DFT results

orthorhombic Zn$_2$SrO$_3$ (Immm, #71) by r2SCAN → rms displacement at 298 K (Sr, a) 0.079 Å, rms displacement at 298 K (Sr, b) 0.102 Å, rms displacement at 298 K (Sr, c) 0.082 Å, rms displacement at 298 K (Zn, a) 0.081 Å, rms displacement at 298 K (Zn, b) 0.077 Å, rms displacement at 298 K (Zn, c) 0.069 Å
trigonal Ga$_3$Sr$_3$Ge$_2$SbO$_{14}$ (P321, #150) by r2SCAN → rms displacement at 298 K (Sr, c) 0.085 Å, rms displacement at 298 K (Sr, perpendicular to c) 0.088 Å, rms displacement at 298 K (Ga, c) 0.070 Å, rms displacement at 298 K (Ga, perpendicular to c) 0.077 Å, rms displacement at 298 K (Ge, c) 0.072 Å, rms displacement at 298 K (Ge, perpendicular to c) 0.075 Å
monoclinic CoSc$_2$Si$_2$ (C2/m, #12) by r2SCAN → rms displacement at 298 K (Si, a) 0.074 Å, rms displacement at 298 K (Si, b) 0.066 Å, rms displacement at 298 K (Si, c) 0.069 Å
BaAg2Hg2O4 (P4/nbm) by r2SCAN → rms displacement at 298 K (O, c) 0.116 Å, rms displacement at 298 K (O, perpendicular to c) 0.129 Å